Computed values

harmonic transition-state theory on rev-vdW-DF2 run on reaction Mo((CH3)3CN)2(N(CH3)2)* → Mo((CH3)3CN)2* + N(CH3)2* on Mo(110) (remark: this method missed its lab check on barriers) finished: log10 of the forward rate constant in s⁻¹ (200 °C) = 8.4, log10 of the forward rate constant in s⁻¹ (300 °C) = 9.2, log10 of the forward rate constant in s⁻¹ (400 °C) = 9.8
harmonic transition-state theory on RPBE//rev-vdW-DF2 run on the reaction CH3NH* → CH3N* + H* on Ru(10-11) finished: log10 of the forward rate constant in s⁻¹ (200 °C) = 6.9, log10 of the forward rate constant in s⁻¹ (300 °C) = 8.1, log10 of the forward rate constant in s⁻¹ (400 °C) = 8.9, log10 of the backward rate constant in s⁻¹ (300 °C, per site at unit coverages) = 0.4